Calculated properties

Task: estimate the r2SCAN+rVV10 result for one H2 molecule on free-standing graphene with a six-atom hole (one ring) whose 6 rim atoms are replaced by N (at the transition state for passing through) (remark: the molecule can also react with the sheet).
Answer: harmonic wavenumber of the guest with the sheet held still (highest mode) 4457 cm-1, harmonic wavenumber of the guest with the sheet held still (2nd highest mode) 450 cm-1, harmonic wavenumber of the guest with the sheet held still (3rd highest mode) 438 cm-1, harmonic wavenumber of the guest with the sheet held still (4th highest mode) 414 cm-1 and imaginary wavenumber along the path with the sheet held still 290 cm-1

Q: What does r2SCAN+rVV10 give for one Br atom on free-standing monolayer h-BN with a four-atom hole (one N and its three neighbours) whose 6 rim atoms are replaced by O (position: landing site) (remark: within the noise)?
A: The harmonic wavenumber of the guest with the sheet held still (highest mode) is 62 cm-1, the harmonic wavenumber of the guest with the sheet held still (2nd highest mode) is 20 cm-1 and the harmonic wavenumber of the guest with the sheet held still (3rd highest mode) is 7 cm-1.

Q: What does r2SCAN+rVV10 give for one H2S molecule on free-standing monolayer h-BN with a triangular nine-atom hole (six B and three N) whose 9 rim atoms each carry one H (at the saddle point for passage through the sheet) (remark: within the noise)?
A: The harmonic wavenumber of the guest with the sheet held still (8th highest mode) is 95 cm-1 and the imaginary wavenumber along the path with the sheet held still is 41 cm-1.

Task: estimate the r2SCAN+rVV10 result for one Xe atom on free-standing graphene with a six-atom hole (one ring) whose 6 rim atoms each carry one H (at the saddle point for passage through the sheet).
Answer: harmonic wavenumber of the guest with the sheet held still (highest mode) 159 cm-1 and harmonic wavenumber of the guest with the sheet held still (2nd highest mode) 150 cm-1